Formula & Space group & Method & Result \\
\hline
Ca-La-Mg-Co compound CaLaMg$_{2}$Co & P4/mmm, #123 & DFT-r2SCAN & principal EFG component V$_{zz}$ at the Co site 4.90 ×10²¹ V/m²; Co-site field-gradient asymmetry parameter 0.00; magnitude of C$_{Q}$(Co) 49.7 MHz; highest ν$_{NQR}$(Co) 10.7 MHz \\
Cu$_{2}$KIBr$_{2}$ & P2$_{1}$/m, #11 & r2SCAN+rVV10 & V/N 27.2 Å³ per atom \\
thorium tantalum niobium nitride Th$_{2}$TaNbN$_{6}$ & P2$_{1}$/c, #14 & DFT-r2SCAN & energy offset between the first and second valence bands 0.00 eV \\
ScCsGe$_{2}$Br$_{8}$ & P$\bar{3}$, #147 & r2SCAN+rVV10 & V/N 32.2 Å³ per atom \\
Ca-Mg-Pd compound Ca$_{5}$MgPd$_{6}$ & Immm, #71 & DFT-r2SCAN & optical reflectivity R at 450 nm 51 %; optical reflectivity R at 550 nm 62 %; optical reflectivity R at 633 nm 74 %; optical reflectivity R at 650 nm 74 % \\
lithium silver fluoride LiAgF$_{6}$ & R$\bar{3}$, #148 & DFT-r2SCAN & basal-plane hole effective mass 5.3 m0; m$_{h}$* (∥ c) 3.9 m0 \\
UZr2Se6 & P-31m & r2SCAN+rVV10 & 6d orbital population per U atom (occupied states) 2.5; 5f orbital population per U atom (occupied states) 2.9; U 5f-band center vs. VBM (occupied states) -1.04 eV; 4d orbital population per Zr atom (occupied states) 2.6; 4p orbital population per Se atom (occupied states) 4.4; Se 4p-band center vs. VBM (occupied states) -2.89 eV \\
Sr-La-Ir compound SrLaIr & P2$_{1}$/m, #11 & DFT-r2SCAN & 400–700 nm absorption cross section per volume of a sphere in water in the small-particle limit 21 μm²/μm³; 700–1350 nm absorption cross section per volume of a sphere in water in the small-particle limit 8.2 μm²/μm³ \\
ReH$_{2}$Br$_{6}$ & P2$_{1}$/c, #14 & r2SCAN+rVV10 shifted to the HSE06 gap & calculated optical absorption onset relative to E$_{g}$ 0.06 eV; E$_{onset}$ (direct absorption, α = 10/μm) 2.56 eV; direct-transition absorption coefficient α(589 nm) 0.00 per μm; photovoltaic efficiency limit of a 0.5 μm film from direct optical transitions 12.6 % \\
C$_{11}$H$_{16}$O$_{2}$ & P2$_{1}$, #4 & r2SCAN+rVV10 shifted to the HSE06 gap & b-axis refractive index at 589 nm 1.65; n(589 nm) at 18° from c 1.65; principal refractive index at 589 nm (17° from a) 1.68 \\
Ag$_{2}$BaSiTe$_{4}$ & I222, #23 & DFT-HSE06 & calculated smallest direct gap 0.18 eV; calculated band-gap energy (incl. SOC) 0.27 eV; calculated spin-orbit-corrected direct band-gap energy 0.27 eV \\
In$_{3}$ICl$_{2}$ & I4/mmm, #139 & DFT-HSE06 & calculated bandgap energy 1.05 eV \\
Co-Rh compound CoRh$_{2}$ & P$\bar{3}$m1, #164 & DFT-r2SCAN & optical reflectivity R at 450 nm 72 %; optical reflectivity R at 550 nm 76 %; optical reflectivity R at 633 nm 78 %; optical reflectivity R at 650 nm 79 % \\
Ta6MoIr & I4/mmm & DFT-r2SCAN & V/N 17.1 Å³ per atom \\
Sr-Cu-Zn compound SrCu$_{4}$Zn$_{8}$ & I4/mmm, #139 & DFT-r2SCAN & E$_{form}$ -0.14 eV atom⁻¹ \\
potassium chromium hafnium sulfide KCrHfS$_{4}$ & P2/m, #10 & DFT-r2SCAN & average Bader charge of K 0.84 e; average Bader charge of Cr 1.41 e; average Bader charge of Hf 2.28 e; average Bader charge of S -1.13 e \\